{"formula": "YCrOTe2", "sg": "C2/m", "xc": "DFT (r2SCAN)", "cell volume per atom [Å³ per atom]": 21.6}